Task: estimate the HSE06 result for BaTm2CoO5 (#62) (remark: 4f levels left out).
Answer: calculated smallest direct gap 3.90 eV

Task: estimate the HSE06 result for BaNb3O7N (#8).
Answer: calculated smallest direct gap 2.17 eV and calculated band gap with SOC 2.16 eV

Task: estimate the HSE06 result for Zn(NH3)2Cl2 (#46).
Answer: calculated smallest direct gap 5.90 eV and calculated band gap with SOC 5.90 eV

Task: estimate the HSE06 result for AgBiP2O7 (#14).
Answer: calculated smallest direct gap 4.78 eV, calculated band gap with SOC 4.05 eV and calculated min. direct gap (incl. SOC) 4.05 eV